Computed values

GGA-PBEsol run on Ge2O6Ti (C2, no. 5), (001) surface, 17.3 Å film finished: electron affinity = 4.26 eV
GGA-PBE run on SnSe2, sheet finished: electron affinity = 5.09 eV
LDA run on O5Ta2 (Cmmm, no. 65), (010) surface, 6.5 Å film finished: electron affinity = 4.06 eV [lab value: O5Ta2 (phase not stated): electron affinity 3.3 eV]
LDA run on CGeSn2 (R3m, no. 160), (11-20) surface, 7.8 Å film finished: electron affinity = 4.25 eV